DFT results

Compound & Symmetry & Theory & Result \\
\hline
Cr2PdCsO8 & P-3 & DFT-r2SCAN & oxygen 2p occupation number per atom 4.7; band center ε_2p − E_VBM of occupied O states -3.38 eV \\
CrTeSe & P3m1 & r2SCAN+rVV10 & selenium 4p occupation number per atom 4.5; EF-referenced center of mass of the occupied Se 4p partial DOS -2.86 eV \\
ZnZrGe & P4/nmm & DFT-r2SCAN & germanium 4p occupation number per atom 3.4; EF-referenced center of mass of the occupied Ge 4p partial DOS -3.85 eV \\
Sc2La2Ge2H & I4/mmm & DFT-r2SCAN & germanium 4s occupation number per atom 1.4; EF-referenced center of mass of the occupied Ge 4s partial DOS -8.23 eV; germanium 4p occupation number per atom 3.2; EF-referenced center of mass of the occupied Ge 4p partial DOS -2.02 eV; hydrogen 1s occupation number per atom 1.2; EF-referenced center of mass of the occupied H 1s partial DOS -6.04 eV \\
FeMn13Si2O22 & P-3m1 & r2SCAN+U & manganese 3d occupation number per atom 5.0; EF-referenced center of mass of the occupied Mn 3d partial DOS -4.02 eV; iron 3d occupation number per atom 5.7; EF-referenced center of mass of the occupied Fe 3d partial DOS -6.76 eV; silicon 3p occupation number per atom 0.9; EF-referenced center of mass of the occupied Si 3p partial DOS -6.61 eV \\
Bi4O4Se3 & Amm2 & DFT-r2SCAN & bismuth 6s occupation number per atom 1.8; band center ε_6s − E_VBM of occupied Bi states -10.05 eV; bismuth 6p occupation number per atom 1.5; band center ε_6p − E_VBM of occupied Bi states -4.70 eV; oxygen 2p occupation number per atom 5.0; band center ε_2p − E_VBM of occupied O states -4.18 eV \\
MnZnKBr5 & C2/c & r2SCAN+U+rVV10 & potassium 3p occupation number per atom 6.0; band center ε_3p − E_VBM of occupied K states -12.19 eV; zinc 3d occupation number per atom 10; band center ε_3d − E_VBM of occupied Zn states -5.77 eV; manganese 3d occupation number per atom 5.2; band center ε_3d − E_VBM of occupied Mn states -3.08 eV \\
Al2GaTi & P4/mmm & DFT-r2SCAN & titanium 3d occupation number per atom 3.2; EF-referenced center of mass of the occupied Ti 3d partial DOS -2.20 eV; gallium 4s occupation number per atom 1.0; EF-referenced center of mass of the occupied Ga 4s partial DOS -7.51 eV; gallium 4p occupation number per atom 2.3; EF-referenced center of mass of the occupied Ga 4p partial DOS -4.35 eV \\
Ga4Au2PtCa & R-3m & DFT-r2SCAN & platinum 5d occupation number per atom 8.9; EF-referenced center of mass of the occupied Pt 5d partial DOS -4.09 eV; gold 5d occupation number per atom 9.7; EF-referenced center of mass of the occupied Au 5d partial DOS -4.95 eV; gallium 4s occupation number per atom 1.3; EF-referenced center of mass of the occupied Ga 4s partial DOS -6.42 eV \\
Fe4HoBaO7 & P1 & r2SCAN+U & oxygen 2p occupation number per atom 5.2; band center ε_2p − E_VBM of occupied O states -4.10 eV \\
RhSbO4 & Cmmm & DFT-r2SCAN & oxygen 2p occupation number per atom 5.0; EF-referenced center of mass of the occupied O 2p partial DOS -4.96 eV \\
MgLuCsSe3 & Cmcm & r2SCAN+rVV10 & cesium 5p occupation number per atom 6.0; band center ε_5p − E_VBM of occupied Cs states -7.81 eV; lutetium 5d occupation number per atom 1.9; lutetium 4f occupation number per atom 14; band center ε_4f − E_VBM of occupied Lu states -4.13 eV; selenium 4p occupation number per atom 5.0 \\
NbInEu2O6 & P21/c & DFT-r2SCAN & indium 5p occupation number per atom 0.7; band center ε_5p − E_VBM of occupied In states -6.82 eV; niobium 4d occupation number per atom 2.6; band center ε_4d − E_VBM of occupied Nb states -6.71 eV; oxygen 2p occupation number per atom 4.9; band center ε_2p − E_VBM of occupied O states -5.46 eV \\
Sr3InB3O9 & R-3 & DFT-r2SCAN & indium 5s occupation number per atom 0.5; band center ε_5s − E_VBM of occupied In states -5.64 eV; indium 5p occupation number per atom 0.8; band center ε_5p − E_VBM of occupied In states -4.04 eV; boron 2p occupation number per atom 1.0; band center ε_2p − E_VBM of occupied B states -4.01 eV \\
Au3Pt2Pd6 & P-1 & DFT-r2SCAN & palladium 4d occupation number per atom 9.3; EF-referenced center of mass of the occupied Pd 4d partial DOS -2.42 eV; platinum 5d occupation number per atom 9.0; EF-referenced center of mass of the occupied Pt 5d partial DOS -2.72 eV; gold 5d occupation number per atom 9.7; EF-referenced center of mass of the occupied Au 5d partial DOS -4.08 eV \\
MgAgAuIn & F-43m & DFT-r2SCAN & silver 4d occupation number per atom 9.8; EF-referenced center of mass of the occupied Ag 4d partial DOS -5.67 eV; gold 5d occupation number per atom 9.7; EF-referenced center of mass of the occupied Au 5d partial DOS -5.29 eV; indium 5s occupation number per atom 1.4; EF-referenced center of mass of the occupied In 5s partial DOS -6.37 eV \\
Tl5Na3 & I4/mmm & DFT-r2SCAN & thallium 6s occupation number per atom 1.6; EF-referenced center of mass of the occupied Tl 6s partial DOS -6.10 eV; thallium 6p occupation number per atom 1.9; EF-referenced center of mass of the occupied Tl 6p partial DOS -2.23 eV \\
La6FeAg2 & P21/c & DFT-r2SCAN & silver 4d occupation number per atom 9.7; EF-referenced center of mass of the occupied Ag 4d partial DOS -5.08 eV \\
RuVTa2 & Fm-3m & DFT-r2SCAN & tantalum 5d occupation number per atom 3.9; EF-referenced center of mass of the occupied Ta 5d partial DOS -2.51 eV; vanadium 3d occupation number per atom 4.0; EF-referenced center of mass of the occupied V 3d partial DOS -1.37 eV; ruthenium 4d occupation number per atom 7.2; EF-referenced center of mass of the occupied Ru 4d partial DOS -3.29 eV \\
BaCu6Ge2S8 & Pbcm & DFT-r2SCAN & barium 5p occupation number per atom 6.0; band center ε_5p − E_VBM of occupied Ba states -13.21 eV; copper 3d occupation number per atom 9.8; band center ε_3d − E_VBM of occupied Cu states -1.94 eV; germanium 4s occupation number per atom 1.2; band center ε_4s − E_VBM of occupied Ge states -10.86 eV \\
KRbGe2Br6 & C2/c & r2SCAN+rVV10 & rubidium 4p occupation number per atom 6.0; band center ε_4p − E_VBM of occupied Rb states -10.05 eV; potassium 3p occupation number per atom 6.0; band center ε_3p − E_VBM of occupied K states -12.79 eV; germanium 4s occupation number per atom 1.8; band center ε_4s − E_VBM of occupied Ge states -6.01 eV \\
Pd3RhCa4 & P4/mmm & DFT-r2SCAN & rhodium 4d occupation number per atom 9.0; EF-referenced center of mass of the occupied Rh 4d partial DOS -1.52 eV; palladium 4d occupation number per atom 9.7; EF-referenced center of mass of the occupied Pd 4d partial DOS -2.69 eV \\
LiGeTe2 & P-1 & r2SCAN+rVV10 & germanium 4s occupation number per atom 1.4; band center ε_4s − E_VBM of occupied Ge states -9.26 eV; germanium 4p occupation number per atom 2.5; tellurium 5s occupation number per atom 1.8; band center ε_5s − E_VBM of occupied Te states -10.65 eV; tellurium 5p occupation number per atom 4.5 \\
Al2CuIr2NiTi2 & P-4m2 & DFT-r2SCAN & titanium 3d occupation number per atom 2.9; EF-referenced center of mass of the occupied Ti 3d partial DOS -2.70 eV; nickel 3d occupation number per atom 8.8; EF-referenced center of mass of the occupied Ni 3d partial DOS -2.65 eV; iridium 5d occupation number per atom 8.1; EF-referenced center of mass of the occupied Ir 5d partial DOS -3.59 eV \\